Q: What does PBE give for Cd₃ZnSSe₃ (space group Pm, #6) (biaxial ε_∥ = +1.6%, (001) plane)?
A: The unit-cell edge length a is 7.081 angstrom, the lattice constant b is 4.318 angstrom, the unit-cell edge length c is 7.242 angstrom, the ρ is 5.036 g/cc, the average nearest-neighbour interatomic distance is 2.546 angstrom and the minimum distance from Zn to its nearest neighbors is 2.377 angstrom.

Q: What does LDA give for TiMo (space group Cmmm) (+3% uniaxial strain along [001])?
A: The unit-cell edge length a is 3.081 angstrom, the lattice constant b is 4.538 angstrom, the unit-cell edge length c is 4.329 angstrom, the ρ is 7.892 g/cc, the average nearest-neighbour interatomic distance is 2.657 angstrom and the minimum distance from Ti to its nearest neighbors is 2.657 angstrom.

Q: What does PBE give for ZrTaSi₂ (space group Pmmm, #47) (at p = 12 GPa)?
A: The unit-cell edge length a is 3.679 angstrom, the lattice constant b is 3.750 angstrom, the unit-cell edge length c is 4.558 angstrom, the ρ is 8.668 g/cc, the average nearest-neighbour interatomic distance is 2.627 angstrom and the minimum distance from Ta to its nearest neighbors is 2.627 angstrom.

Task: estimate the r2SCAN result for Mo₂P₃F₃ (space group Cmmm, #65).
Answer: unit-cell edge length a 8.615 angstrom, lattice constant b 9.359 angstrom, unit-cell edge length c 4.014 angstrom, ρ 3.508 g/cc, average nearest-neighbour interatomic distance 2.132 angstrom and minimum distance from Mo to its nearest neighbors 2.017 angstrom